First-principles data

Formula	System	Theory	Remark	Result
restructured bare (010) surface of β-Ga2O3 following adsorption of 20.4 hydrogen atoms per square nanometer	1.37 nm² cell	r²SCAN+rVV10	a rebuilt layer, which a real surface needn't reach; from a provisional projection	mean ICOHP of the intact back bonds to O before the modification (lifted surface Ga bonded to 3 H of the added atoms) -3.98 eV; mean ICOHP of the intact back bonds to O after the modification (lifted surface Ga bonded to 3 H of the added atoms) -4.06 eV
restructured amorphous SiO2 surface bearing free OH groups following uptake of 4.1 HF per nm²	1.45 nm² cell	r²SCAN+rVV10	a rebuilt layer, which a real surface needn't reach; from a provisional projection; one patch of a glass that a learned potential made	mean ICOHP of the intact back bonds to O before the modification (lifted surface Si bonded to 2 F of the added atoms) -9.07 eV; mean ICOHP of the intact back bonds to O after the modification (lifted surface Si bonded to 2 F of the added atoms) -9.27 eV